Simulation summary

a mean-field microkinetic model on RPBE//rev-vdW-DF2 (worse than guessing on published processes) run on thermal ALD cycle RuCp(CO)2Et/purge/H2O/purge for Ru growth on Ru(0001), doses: 10 Pa for 2 s then 100 Pa for 10 s, with 5 s purges (remark: this model missed its lab check; the model has no sink for the precursor's carbon, so any that stays limits growth; self-limited growth) finished: net areal density of Ru atoms added per cycle at 400 °C = 0.58 atoms/nm²